{"formula": "gaseous CH2CCHNCH2", "case": "10 Pa in 100 Pa of N2", "xc": "unimolecular rate theory on CCSD(T)//PBE0-D3(BJ)", "remark": "the same calculation in ωB97M-V missed its lab check on main-group rates; faster routes may be missing", "log10 of an upper bound on the total one-step unimolecular decomposition rate in s⁻¹ (100 °C)": -18.3, "log10 of an upper bound on the total one-step unimolecular decomposition rate in s⁻¹ (200 °C)": -10.7, "log10 of an upper bound on the total one-step unimolecular decomposition rate in s⁻¹ (300 °C)": -6.0, "log10 of an upper bound on the total one-step unimolecular decomposition rate in s⁻¹ (400 °C)": -2.8, "temperature at which an upper bound on the total one-step unimolecular decomposition rate reaches 0.01 s⁻¹ [°C]": 435}
{"formula": "gaseous PtO", "case": "10 Pa in 100 Pa of N2", "xc": "unimolecular rate theory on CCSD(T)//PBE0-D3(BJ)", "remark": "the same calculation in ωB97M-V missed its lab check on main-group rates; a large T1 diagnostic; the program warned about an electronic state; spin-orbit coupling is treated only roughly; a ground state's spin is unsure", "log10 of an upper bound on the total one-step unimolecular decomposition rate in s⁻¹ (100 °C)": -43.6, "log10 of an upper bound on the total one-step unimolecular decomposition rate in s⁻¹ (200 °C)": -33.0, "log10 of an upper bound on the total one-step unimolecular decomposition rate in s⁻¹ (300 °C)": -26.1, "log10 of an upper bound on the total one-step unimolecular decomposition rate in s⁻¹ (400 °C)": -21.2}
{"formula": "gaseous RhH(PF3)4", "case": "10 Pa in 100 Pa of N2", "xc": "unimolecular rate theory on PBE0-D3(BJ)", "remark": "the same calculation in ωB97M-V missed its lab check on main-group rates", "log10 of an upper bound on the total one-step unimolecular decomposition rate in s⁻¹ (100 °C)": 1.1, "log10 of an upper bound on the total one-step unimolecular decomposition rate in s⁻¹ (200 °C)": 5.0, "temperature at which an upper bound on the total one-step unimolecular decomposition rate reaches 0.01 s⁻¹ [°C]": 50}